Simulation summary

compound; case; method; remark; overall reaction energy per atom removed [eV]
six-coordinated surface site of GaF3(01-12); reaction Ga* + 3 F* + 2 Sn(acac)2(g) → Ga vacancy + GaF(acac)2(g) + 2 SnF(acac)(g) at a top Ga atom (originally bonded to 6 F), cell area 2.01 nm²; HSE06-D3(BJ)//r2SCAN+rVV10; r2SCAN+rVV10 missed its lab check on which materials etch; 2.59